First-principles data

Ru(0001), with a quarter layer of O in hcp hollows (2×2), Hf atom (in C6H18HfN3; bonded to 3 N, and to O and 2 Ru of the surface) of the adsorbed product of the step Hf(NMe2)4 → Hf(NMe2)3* + NMe2*, coverage 0.99 per nm² by r²SCAN ΔSCF on r²SCAN+rVV10 geometries (remark: not checked against measurements; the product may have lower forms; less sure for a transition metal in a compound) => core-level Hf 4f7/2 binding-energy shift (relative to Hf bonded to 4 N in gaseous Hf(NMe2)4, after adding the adsorbate-free surface's work function) 0.11 eV, initial-state part of the Hf 4f7/2 shift (relative to Hf bonded to 4 N in gaseous Hf(NMe2)4, after adding the adsorbate-free surface's work function) 2.28 eV, final-state (screening) part of the Hf 4f7/2 shift (relative to Hf bonded to 4 N in gaseous Hf(NMe2)4, after adding the adsorbate-free surface's work function) -2.17 eV
a-In–Ga–Zn–O with cation ratio In:Ga:Zn = 10:1:1, O atom (bonded to 2 In and 1 Ga; 3.21 Å from the defect) at an O vacancy (charge 0; the missing O was bonded to 3 In; nearest metals In at 2.0 Å, In at 2.1 Å, In at 2.3 Å, In at 2.9 Å and Zn at 3.2 Å) by r2SCAN (remark: such values missed their lab check; a learned potential made the glass; it may ionize in a larger cell; the sign means little, as η is near 1) => quadrupole coupling C_Q of ¹⁷O -4.40 MHz, field-gradient asymmetry η 0.97
180° domain boundary on (10-10) in wurtzite Al0.796B0.204N, IDB* zigzag inversion boundary, a single random decoration of 216 lattice sites by PBEsol on r²SCAN+rVV10 geometries (remark: not checked against measurements) => wall energy 239 mJ/m²
hexagonal La2O3 in P-3m1, interstitial C by r2SCAN => distance from the C atom to its nearest neighbour, O (charge +4) 1.29 Å, distance from the C atom to its nearest neighbour, O (charge 0) 1.30 Å, distance from the C atom to its nearest neighbour, O (charge -1) 1.37 Å, distance from the C atom to its nearest neighbour, O (charge -2) 1.39 Å
process CF3CF2CHF2(g) + e⁻ → CF3CF2CHF(g) + F⁺(g) + 2e⁻, parent molecule: 1,1,1,2,2,3,3-heptafluoropropane by PBE0-D3(BJ)//ωB97X-D3(BJ) => thermochemical threshold energy at 0 K 22.25 eV
aqueous conversion of [Cu(HSO4)(H2O)3] (distorted seesaw, singlet, ligand bound by 1 sulfuryl O, protonated at sulfuryl O) to [Cu(HSO4)(H2O)2] (T-shaped, singlet, ligand bound by 1 sulfuryl O, protonated at sulfuryl O), balanced by liquid water; ligand, in any protonation state: sulfate by ωB97M-V/SMD//B3LYP-D4 with no outer waters (remark: not checked against measurements) => standard Gibbs energy change at 25 °C -1.6 kJ/mol
a-InGaO (In:Ga = 1:5), O atom (bonded to 3 Ga; 3.97 Å from the defect) at an O vacancy (charge +2; the missing O was bonded to 3 Ga; nearest metals Ga at 2.0 Å, Ga at 2.2 Å, Ga at 2.3 Å, Ga at 3.2 Å and Ga at 3.9 Å) by LAK on r²SCAN geometries (remark: such values missed their lab check; a learned potential made the glass) => quadrupole coupling C_Q of ¹⁷O 4.64 MHz
dimer-reconstructed Ge(100)-(2×1) surface with each dimer atom capped by one Cl, etch step (*Ge)2GeCl2 + Cl(g) → (*Ge)GeCl3 + *Ge• (Cl• breaking the Ge-Ge back bond; once the site has reacted with 1 Cl2), 1.28 nm² slab cell by HSE06-D3(BJ)//r²SCAN+rVV10 with a ωB97M-V cluster correction (remark: r2SCAN+rVV10 missed its lab check on barriers; includes the strain of a crowded layer; semilocal DFT tends to lower or remove radicals' barriers; the path was followed in a higher electronic state; without the halogen atom's spin-orbit coupling) => transition-state energy (relative to the separated reactants) -0.02 eV
reaction O2* → 2 O* on Ir(111) precovered with 1.2 (MeCp) per nm², slab cell with a surface area of 1.61 nm² by rev-vdW-DF2 (remark: this method missed its lab check on clean surfaces' barriers; the clean surface's cell may differ in width) => energy of the transition state less that on the clean surface, both relative to the gas -0.18 eV
BaCu2P4 in Fddd, relaxed using the r2SCAN functional, a the shortest axis and c the longest by HSE06 (remark: its Fermi surface is small, so slight doping could change this greatly) => ballistic conductance per area (across the (001) plane) 0.0255 ×10¹⁵ S/m², ballistic conductance per area (across the (100) plane) 0.0232 ×10¹⁵ S/m², ballistic conductance per area (across the (010) plane) 0.0254 ×10¹⁵ S/m², ballistic conductance per area (across the (110) plane) 0.0245 ×10¹⁵ S/m², ballistic conductance per area (across the (101) plane) 0.0236 ×10¹⁵ S/m², ballistic conductance per area (across the (011) plane) 0.0258 ×10¹⁵ S/m²
a-In–Ga–Zn–O with cation ratio In:Ga:Zn = 4:2:3, Ga atom (bonded to 4 O; 2.79 Å from the defect) at interstitial H (charge -1; as H on metal; nearest metals In at 1.8 Å, In at 2.0 Å, Ga at 2.8 Å, Zn at 3.3 Å and Zn at 3.4 Å) by r2SCAN (remark: not checked against measurements; a learned potential made the glass; usually not the lowest form at this charge; includes a lasting rearrangement of the glass; without the cell's charged background, about 0.2 eV higher per unit of positive charge; with the core hole its sign may differ) => initial-state Ga 1s binding-energy shift (relative to its element's mean in the defect-free film) 0.14 eV, initial-state Ga 1s binding-energy shift (relative to the same atom without the defect) -0.02 eV
the gas-phase dissociative electron attachment e⁻ + W(CO)2(NO) → W(CO)(NO)⁻ + CO by B2GP-PLYP-D3(BJ)//ωB97X-D3(BJ) (remark: not checked against measurements; spin-contaminated) => thermochemical threshold energy at 0 K 0.41 eV
two-atom system of uncharged Ne and P in free space, lowest state found, a positive value means P is the positive end of the dipole by scalar-relativistic r²SCAN => dipole moment (0.8 Å apart) -4.42 D, dipole moment (0.9 Å apart) -4.59 D, dipole moment (1 Å apart) -4.57 D, dipole moment (1.1 Å apart) -4.39 D, dipole moment (1.2 Å apart) -4.11 D, dipole moment (1.3 Å apart) -3.76 D
two-atom system of uncharged Ar and Tc in free space, spin treatment: unrestricted, state: lowest found by scalar-relativistic CCSD(T) (remark: unlike r2SCAN's) => net number of unpaired spins (0.35 Å apart) 1, net number of unpaired spins (0.4 Å apart) 1, net number of unpaired spins (1.2 Å apart) 1
solution reaction H2O2 + Sn(OH)2(CH3)(OSn(OH)3) → Sn(OH)3(OOH) + Sn(OH)3(CH3) (solvent: water), pure water as a continuum only, non-dissociated solutes at 1 mol/L by ωB97M-V/SMD//B3LYP-D4 (remark: checked against only a few measurements) => Gibbs energy of reaction at 25 °C 13.8 kJ/mol, electronic energy of reaction 34.2 kJ/mol
Cl-covered Si0.5Ge0.5(001)-2×1, strained to the lattice of Si (−2.0%), reaction SiH4(g) + Cl* → H* + SiH3Cl(g) (exchange with a surface group; the two bonds swap partners) at a surface Si atom, 2.36 nm² cell by transition-state theory on ωB97M-V//r²SCAN+rVV10 (remark: not checked against measurements; one random arrangement of the alloy) => log10 of the rate of crossing the barrier in s⁻¹ (from the gas at 1 Torr, per free site, 400 °C) -8.2, log10 of the rate of crossing the barrier in s⁻¹ (from the gas at 1 Torr, per free site, 600 °C) -5.6, log10 of the rate of crossing the barrier in s⁻¹ (from the gas at 1 Torr, per free site, 800 °C) -3.9, log10 of the rate of crossing the barrier in s⁻¹ (from the gas at 1 Torr, per free site, 1000 °C) -2.7